Calculated properties

sixth transition state in the aqueous cleavage of the Si-N bond of Si(NH2)2F-NHSiH3 (a cluster model of silicon nitride) by H2O2 (keeping its O-O bond), 3 further explicit waters, etchant at 1 mol/L, associative path; at this point: H transfer
functional: B3LYP-D4/C-PCM
Si-N distance (bond to the leaving group): 1.884 Å
magnitude of the imaginary frequency: 775 cm-1

the first transition state in the aqueous cleavage of the Si-N bond of Si(NH2)3-N(SiH3)2 (a cluster model of silicon nitride) by HF with acetic acid, 3 further explicit waters, etchant at 1 mol/L, its parts already together, associative path; at this point: Si-F forms
functional: B3LYP-D4/C-PCM
Si-N distance (bond to the leaving group): 1.772 Å
magnitude of the imaginary frequency: 117 cm-1
Si-F distance (forming bond): 2.246 Å
angle between the forming bond and the bond to the leaving group: 174 degrees

the second transition state in the aqueous cleavage of the Si-N bond of Si(NH2)F2-NH2 (a cluster model of silicon nitride) by acid hydrolysis with H3O⁺, 3 further explicit waters, etchant at 1 mol/L, associative path; at this point: H transfer
functional: B3LYP-D4/C-PCM
Si-N distance (bond to the leaving group): 1.960 Å
magnitude of the imaginary frequency: 396 cm-1

first-formed intermediate of the etch step in which aqueous HF2⁻ breaks the Si-N linkage of the silicon nitride model compound Si(NH2)3-NHSiH3, 3 further explicit waters, etchant at 1 mol/L, associative path; at this point: adduct
functional: B3LYP-D4/C-PCM
Si-N distance (bond to the leaving group): 1.743 Å
Si-F distance (new bond): 1.733 Å
angle between the new bond and the bond to the leaving group: 90 degrees

transition state 2 of the aqueous Si(NH2)2F-NHSiH3 + H3PO4 reaction (Si-N cleavage, silicon nitride cluster model), 6 further explicit waters, etchant at 1 mol/L, associative path; at this point: H transfer
functional: B3LYP-D4/C-PCM
Si-N distance (bond to the leaving group): 1.717 Å
magnitude of the imaginary frequency: 292 cm-1

gas-phase ligand exchange SiH3N(CH3)2 + SiH3N(CH3)2 → SiH2(N(CH3)2)2 + SiH4
functional: ωB97X-D3(BJ)
Si-N distance (new bond in the first product): 1.71 Å
Si-N Mayer bond order (new bond in the first product): 1.12
Hirshfeld charge on the Si in the first product: 0.38 e
Si-H distance (new bond in the second product): 1.48 Å
Si-H Mayer bond order (new bond in the second product): 0.96
Hirshfeld charge on the Si in the second product: 0.29 e

first transition state for Si-N bond breaking in silicon nitride wet etching (cluster model Si(NH2)2F-N(SiH3)2, aqueous, H2O attack assisted by H3PO4), 3 further explicit waters, etchant at 1 mol/L, associative path; at this point: Si-O forms
functional: B3LYP-D4/C-PCM
Si-N distance (bond to the leaving group): 1.695 Å
magnitude of the imaginary frequency: 44 cm-1
Si-O distance (forming bond): 3.214 Å
angle between the forming bond and the bond to the leaving group: 78 degrees

transition state of the gas-phase reaction Si(CH3)2(N(CH3)2)2 + HOSiH2OSiH2OH → Si(CH3)2(N(CH3)2)(OSiH2OSiH2OH) + HN(CH3)2, singlet path; path: proton relay through the neighboring OH; second reactant: a molecular model of a pair of neighbouring silanols; surface modeled: silica
functional: ωB97X-D3(BJ)
Si-N distance (breaking bond): 1.88 Å
Si-N Mayer bond order (breaking bond): 0.81
H-O distance (shorter breaking bond): 1.01 Å
H-O Mayer bond order (shorter breaking bond): 0.80
H-O distance (longer breaking bond): 1.35 Å
H-O Mayer bond order (longer breaking bond): 0.41

fifth transition state in the aqueous cleavage of the Si-N bond of Si(NH2)2F-NHSiH3 (a cluster model of silicon nitride) by NH2O⁻, 3 further explicit waters, etchant at 1 mol/L, associative path; at this point: Si-N breaks
functional: B3LYP-D4/C-PCM
remark: the vibrations don't confirm a saddle
Si-N distance (bond to the leaving group): 2.865 Å
magnitude of the imaginary frequency: 23 cm-1

second intermediate in the aqueous cleavage of the Si-N bond of Si(NH2)3-NHBH2 (a cluster model of SiBN) by HF with H3O⁺, 3 further explicit waters, etchant at 1 mol/L, its parts already together, associative path; at this point: adduct
functional: B3LYP-D4/C-PCM
Si-N distance (bond to the leaving group): 1.756 Å
Si-O distance (new bond): 1.670 Å
angle between the new bond and the bond to the leaving group: 116 degrees

first transition state in the aqueous cleavage of the Si-N bond of Si(NHSiH3)2(NH2)-NHSiH3 (a cluster model of silicon nitride) by water, 3 further explicit waters, in pure water, associative path; at this point: Si-O forms
functional: B3LYP-D4/C-PCM
Si-N distance (bond to the leaving group): 1.708 Å
magnitude of the imaginary frequency: 138 cm-1
Si-O distance (forming bond): 2.495 Å
angle between the forming bond and the bond to the leaving group: 79 degrees

gas-phase reaction Si(CH3)3(NHSi(CH3)3) + SiF(OSiH3)3 → SiF(CH3)3 + Si(CH3)3(NHSi(OSiH3)3), second reactant: a molecular model of a fluoride; surface modeled: silica
functional: ωB97X-D3(BJ)
Si-N distance (reacting bond in the first reactant): 1.73 Å
Si-N Mayer bond order (reacting bond in the first reactant): 1.08
Hirshfeld charge on the Si at the reaction site in the first reactant: 0.42 e
Si-F distance (reacting bond in the second reactant): 1.58 Å
Si-F Mayer bond order (reacting bond in the second reactant): 1.22
Hirshfeld charge on the Si at the reaction site in the second reactant: 0.63 e

the transition state of the gas-phase silylation Ru(Me-amd)2(CO)2 + Si2H6 → Ru(Me-amd)(SiH3)(CO)2 + SiH3N(C(CH3)(NCH3))(CH3), singlet path; Me-amd: N,N'-dimethylacetamidinate
functional: ωB97X-D3(BJ)
Si-N distance (forming bond): 2.14 Å
Si-N Mayer bond order (forming bond): 0.35

first transition state in the aqueous cleavage of the Si-N bond of Si(OSiH3)2(NH2)-NHSiH3 (a cluster model of silicon oxynitride) by F⁻, 3 further explicit waters, etchant at 1 mol/L, associative path; at this point: Si-F forms
functional: B3LYP-D4/C-PCM
Si-N distance (bond to the leaving group): 1.714 Å
magnitude of the imaginary frequency: 75 cm-1
Si-F distance (forming bond): 2.442 Å
angle between the forming bond and the bond to the leaving group: 80 degrees

third transition state in the aqueous cleavage of the Si-N bond of Si(NH2)-NH at a corner of the cage Si4(NH)6, whose other corners bear H (a cluster model of silicon nitride) by F⁻, 3 further explicit waters, etchant at 1 mol/L, associative path; at this point: Si-N breaks
functional: B3LYP-D4/C-PCM
Si-N distance (bond to the leaving group): 2.499 Å
magnitude of the imaginary frequency: 144 cm-1

second intermediate in the NH3-assisted hydrolysis of the Si–N bond of Si(NH2)2F-NHSiH3 (silicon nitride cluster model) in aqueous solution, 3 further explicit waters, etchant at 1 mol/L, associative path; at this point: adduct
functional: B3LYP-D4/C-PCM
Si-N distance (bond to the leaving group): 1.738 Å
Si-O distance (new bond): 1.670 Å
angle between the new bond and the bond to the leaving group: 119 degrees